Compound & Space group & Case & Method & Ionization potential (IP) [eV] & expt. \\
\hline
tetragonal tin monoxide(001) surface & P4/ncc, tetragonal & - & r²SCAN+rVV10 & 5.48 & SnO (P4/nmm): ionisation energy = 4.65 eV (film, p-type, measured in air, photoelectron spectroscopy in air) \\
TiTaO4 & P2/m & (001) surface & r²SCAN+rVV10 & 4.81 & - \\
monoclinic Nb7 O40 Pt1 Ta7 W1(010) surface & Cm, monoclinic & - & r2SCAN & 7.58 & - \\
tetragonal Cd1 Hg2 Mg1 Se4(001) surface & I$\bar{4}$2m, tetragonal & - & r²SCAN+rVV10 & 5.92 & - \\
orthorhombic Cr2Mo3O12 & Pbcn & (100) surface & r2SCAN & 7.19 & - \\
rhombohedral Ac2 Ge1 Mg1 O6(10$\bar{1}$1) surface & R32, rhombohedral & - & r2SCAN & 5.06 & - \\
La2HfRuO6 & P21/c & (11-2) surface & r2SCAN & 3.77 & - \\
Al2AsP & Pmc21 & (010) surface & r2SCAN & 5.59 & - \\
cubic Cs1 N2 V1(111) surface & Fd$\bar{3}$m, cubic & - & r2SCAN & 2.46 & - \\
hexagonal As1 Ga1 O3(0001) surface & P6$_3$22, hexagonal & - & r²SCAN+rVV10 & 6.28 & - \\
monoclinic La1 N3 Ni1(100) surface & C2/m, monoclinic & nonmagnetic calculation & r2SCAN & 3.77 & - \\
monoclinic copper(II) hydrogen sulfate(011) surface & P2$_1$/c, monoclinic & - & r²SCAN+U+rVV10 & 8.24 & - \\
rhombohedral cadmium hafnate(0001) surface & R$\bar{3}$, rhombohedral & - & r2SCAN & 6.05 & - \\
orthorhombic Ba2 Nb2 O7(010) surface & Cmc2$_1$, orthorhombic & - & r²SCAN+rVV10 & 7.32 & - \\
orthorhombic Cl2 La2 O4 Re1(100) surface & Cmmm, orthorhombic & - & r²SCAN+rVV10 & 5.47 & - \\
orthorhombic Ag2 O10 U1 W2(001) surface & Pnma, orthorhombic & - & r2SCAN & 6.50 & - \\
triclinic Ga2 Ni7 O10($\bar{2}$12) surface & P$\bar{1}$, triclinic & - & r²SCAN+U & 5.17 & - \\
monoclinic B1 Ga3 N4(010) surface & Cm, monoclinic & - & r2SCAN & 5.63 & - \\
tetragonal Al1 Ga1 P2(102) surface & I$\bar{4}$2d, tetragonal & - & r2SCAN & 5.78 & - \\
rhombohedral Mn1 Te2 Zn1(11$\bar{2}$0) surface & R3m, rhombohedral & - & r²SCAN+rVV10 & 5.70 & - \\
monoclinic Al2 Co1 Ga1 O6(100) surface & P2/c, monoclinic & nonmagnetic calculation & r2SCAN & 6.49 & - \\
PdIn16Ge7S32 & C2/m & (001) surface & r2SCAN & 5.32 & - \\
rhombohedral Al8 C9 Si3(0001) surface & R$\bar{3}$, rhombohedral & - & r2SCAN & 4.16 & - \\
orthorhombic C1 F1 Gd1 N2(001) surface & Pnma, orthorhombic & - & r2SCAN & 5.98 & - \\
monoclinic Na1 Ni2 O6 Sc1(001) surface & C2/m, monoclinic & nonmagnetic calculation & r²SCAN+U+rVV10 & 4.92 & - \\
cubic Bi1 K1 Na2 Te3(100) surface & P2$_1$3, cubic & - & r2SCAN & 4.90 & - \\
rhombohedral B2 O6 Sr1 Ti1(10$\bar{1}$4) surface & R$\bar{3}$, rhombohedral & - & r²SCAN+rVV10 & 6.54 & - \\
Cs2KYH6 & Fm-3m & (110) surface & r2SCAN & 4.77 & - \\
cubic Cu3 La3 Sb4(110) surface & I$\bar{4}$3d, cubic & - & r2SCAN & 4.47 & - \\
monoclinic As3 In4 Sb1(001) surface & P2$_1$/m, monoclinic & - & r²SCAN+rVV10 & 5.14 & - \\
Sr2BeSb2 & I-42d & (100) surface & r²SCAN+rVV10 & 3.65 & - \\
triclinic Hf1 La2 Pb6 Sn2 Te13(1$\bar{3}$0) surface & P$\bar{1}$, triclinic & - & r²SCAN+rVV10 & 4.79 & - \\